H interstitial near the Al2O3/Al0.25Ga0.75N(0001) interface, 5.0 Å into the Al0.25Ga0.75N from interface 2, the N face, (000-1), of Al0.25Ga0.75N against Al2O3, bonded to 1 Ga + 1 N at charge +1, bonded to 1 Al + 2 Ga at charge -1, Fermi level at the VBM of Al0.25Ga0.75N, against H2 molecules by DFT-HSE06 (remark: one site in one model; not checked against measurements) → E_form(q = +1) -0.78 eV, E_form(q = 0) 2.97 eV, E_form(q = -1) 5.02 eV
aqueous H2O2 oxidation of the Si-C bond in a Si(OH)3-CH3 cluster representing low-k SiCOH, 3 additional explicit water molecules, 1 M etchant, stepwise oxidation by ωB97M-V/SMD//B3LYP-D4 (remark: this method missed its lab check) → ΔE_elec of the reactant complex vs. separated reactants -43.4 kJ/mol, E_elec rel. to isolated reactants (TS1, Si-O formation, 2 × H transfer) 45.7 kJ/mol, electronic energy of INT (adduct) relative to infinitely separated reactants 37.1 kJ/mol, electronic energy of the product complex relative to the isolated reactants -383.9 kJ/mol
reaction Co(acac)3* + H* → Co(acac)2* + Hacac* on Si-terminated CoSi2(111), Hacac: acetylacetone (enol), acac: acetylacetonate by rev-vdW-DF2 (remark: this method puts whole depositions too far uphill) → ΔE_rxn (species adsorbed separately) -0.86 eV
a-In-Zn-O (cation ratio In:Zn = 1:3), Zn atom (bonded to 4 O; 3.68 Å from the defect) at an O vacancy (charge +2; the missing O was bonded to 3 In and 1 Zn; nearest metals Zn at 1.7 Å, In at 2.6 Å, In at 2.7 Å, In at 2.8 Å and Zn at 3.2 Å) by LAK on r²SCAN geometries (remark: such values missed their lab check; a learned potential made the glass; includes a lasting rearrangement of the glass) → C_Q (e²qQ/h) of ⁶⁷Zn 17.1 MHz
gaseous W(CO)2, name: dicarbonyltungsten by PBE0-D3(BJ)//ωB97X-D3(BJ) (remark: the singlet is spin-contaminated, so the true gap is probably about twice this) → E_el(S = 0) − E_el(S = 1) 0.32 eV
electron-impact ion-pair formation from gas-phase MoH(CO)3 giving Mo(CO)3⁺ and H⁻ by B2GP-PLYP-D3(BJ)//ωB97X-D3(BJ) (remark: not checked against measurements) → thermochemical threshold at 0 K 9.25 eV
AlH2Cl(ads) → AlHCl(ads) + H(ads) on the Ir(111) surface by r²SCAN+rVV10//rev-vdW-DF2 (remark: the same calculation in rev-vdW-DF2 missed its lab check) → E_TS − E(gas-phase reactant) -4.59 eV
SiF2I2 adsorbed on Si-terminated tetragonal WSi2(112) by RPBE//rev-vdW-DF2 (remark: the same calculation in rev-vdW-DF2 missed its lab check) → adsorption energy, with more negative values meaning stronger binding 0.26 eV, ΔE_form (ref. HF(g), SiH4(g), HI(g), H2(g)) -3.11 eV
Ge1 Nb3 S6 in P63/mcm, #193, relaxed using the r2SCAN functional by r²SCAN+SOC + Boltzmann transport with a constant mean free path (remark: not checked against measurements) → [ρ(B) − ρ(0)]/ρ(0) (orbital, B ⊥ J, mean of three axes, Bλ = 100 T nm) 2.9 %, [ρ(B) − ρ(0)]/ρ(0) (orbital, B ⊥ J, mean of three axes, Bλ = 1000 T nm) 71 %, orbital contribution to the longitudinal magnetoresistance at Bλ = 100 T nm, averaged over x, y and z 0.059 %, orbital contribution to the longitudinal magnetoresistance at Bλ = 1000 T nm, averaged over x, y and z 0.54 %
gaseous ZnH(tBu)⁺, doublet, cation of: (tert-butyl)hydridozinc by ωB97X-D3(BJ) → Zn–H interatomic distance (central atom to ligand) 1.522 angstrom, Zn–C interatomic distance (central atom to ligand) 2.143 angstrom, C-Zn-H bond angle 180 °
reaction InF3(CO)(g) + e⁻ → InF3⁻(g) + CO⁺(g) + e⁻ by PBE0-D3(BJ)//ωB97X-D3(BJ) (remark: not checked against measurements) → thermochemical threshold at 0 K 11.97 eV
tetragonal GeO2, N_O–V_O pair, charge +2, spin 1/2, about C2v symmetry, nucleus: Ge with 4 O at 1.76 to 1.88 Å and 1 N at 1.86 Å, 1.86 Å from the atom with the most spin, mean of 2 alike by r²SCAN on HSE06 geometries (remark: the isotropic part lacks core polarization) → isotropic component of the germanium-73 hyperfine tensor 21.1 MHz, ⁷³Ge anisotropic hf coupling A_aniso (A∥ = A_iso + 2A_aniso) 0.54 MHz